Simulation summary

| formula | space group | system | theory | remark | calculated band-gap energy [eV] | expt. |
|---|---|---|---|---|---|---|
| monoclinic manganese(II) pyroarsenate | C2/m | - | HSE06 | not the ground state | 2.87 | - |
| tetragonal Tl2ZrBr5I | I4mm | - | evGW@r2SCAN | - | 4.99 | - |
| monoclinic Sc4Se4TeS | C2/m | - | HSE06 | - | 1.44 | - |
| rock salt quicklime | Fm-3m | -3% equibiaxial strain in (111) | HSE06 | - | 5.17 | unstrained CaO (rock-salt, Fm-3m): band gap = 7.09 eV |
| hexagonal WHfS4 | P-6m2 | - | HSE06+D3(BJ) | - | 0.00 | - |
| Mg2Cd2SSe3 | P3m1 | +1% biaxial strain in the (11-20) plane | HSE06 | - | 2.18 | - |
| CaMn2O5 | Pmmn | - | PBEsol+DMFT | - | 1.29 | - |
| BaCN2 | R-3m | -0.5% biaxial strain in the (0001) plane | LC-ωPBE | - | 9.24 | - |
| orthorhombic TaNb3AsN3 | Pmm2 | - | HISS+SOC | - | 0.00 | - |
| α-PbO2-type germania | - | (001) plane strained biaxially by +1.5%, remaining dimensions unchanged | HSEsol | - | 3.51 | unstrained GeO2 (rutile, P42/mnm): band gap = 4.68 eV |
| Sr4H5F3 | P-43m | - | LDA (VWN) | - | 2.94 | - |
| chalcopyrite silver aluminium selenide | - | at 1.5 gigapascals | GLLB-SC | - | 2.65 | AgAlSe2 (chalcopyrite, I-42d) at ambient pressure: band gap = 2.55 eV |
| rhombohedral SnPbS2 | R-3m | - | rSCAN | doubtful: the gap is so narrow that the bands may be crossed or inverted | 0.09 | SnPbS2 (Pnma): optical gap = 1.05 eV |
| Ni4Ag | C2/m | - | HSEsol | - | 0.00 | - |
| rhombohedral GaAl6P4As3 | R3m | (11-20) plane strained biaxially by +2%, remaining dimensions unchanged | HSE06 | - | 1.97 | - |
| trigonal Lu3Zr2N4 | P-3m1 | - | LDA | - | 0.00 | - |
| Ir3Si2Al | P4/mmm | - | r²SCAN | - | 0.00 | - |
| tetragonal Cd4Cu | I4/mmm | - | HSE12 | - | 0.00 | - |
| monoclinic Ti4SiSn | C2/m | - | HSE06 | - | 0.00 | - |
| rhombohedral Ba2TlIO6 | R-3 | - | GW (G0W0@PBE) | - | 3.54 | - |
| monoclinic NbAg3Au | Cm | - | optB88-vdW | - | 0.00 | - |
| tetragonal ScInN2 | P4/nmm | - | HSE06 | - | 1.55 | - |
| monoclinic BaSiSe3 | C2/m | - | GLLB-SC | - | 4.05 | - |
| AgSbF6 | R-3 | - | HISS | - | 5.14 | - |